Calculated properties

Crystal	System	Method	Remark	Result
otherwise H-terminated Si(001)-(2×1) with rebonded SB steps	reaction CH3* + H* → CH4(g) (recombinative desorption) at two neighbouring rebonded atoms at a step's foot (Si-CH3 and Si-H), 4.73 nm² simulation cell	transition-state theory on HSE06-D3(BJ)//r2SCAN+rVV10 with a ωB97M-V cluster correction	r2SCAN+rVV10 missed its lab check on barriers; a state with two lone dangling bonds may have a lower, spin-polarized form	log10 of the rate constant of crossing the barrier in s⁻¹ (400 °C) -11.4; log10 of the rate constant of crossing the barrier in s⁻¹ (600 °C) -5.7; log10 of the rate constant of crossing the barrier in s⁻¹ (800 °C) -2.2; log10 of the rate constant of crossing the barrier in s⁻¹ (1000 °C) 0.3
α-cristobalite SiO₂(101) with a surface NH₂ density of 4.9 nm⁻²	reaction N-H* + InMe3 → N-InMe2* + CH4 (first ligand exchange), computational cell spanning 1.63 nm^2	transition-state theory on HSE06-D3(BJ)//r2SCAN+rVV10	r2SCAN+rVV10 missed its lab check on barriers; the surface is metastable, as it has a lower form	log10 of the rate constant of crossing the barrier in s⁻¹ (from the adsorbed state, 100 °C) -4.3; log10 of the rate constant of crossing the barrier in s⁻¹ (from the adsorbed state, 200 °C) -0.7; log10 of the rate constant of crossing the barrier in s⁻¹ (from the adsorbed state, 300 °C) 1.7; log10 of the rate constant of crossing the barrier in s⁻¹ (from the adsorbed state, 400 °C) 3.3
Cl-covered Si(001)-2×1	reaction Si2H6(g) + Cl* → SiH3* + SiH3Cl(g) (exchange with a surface group; the two bonds swap partners) at a surface Ge atom next to Si, 2.36 nm² cell	transition-state theory on HSE06-D3(BJ)//r2SCAN+rVV10	not checked against measurements	log10 of the rate constant of crossing the barrier in s⁻¹ (from the adsorbed state, 800 °C) 0.9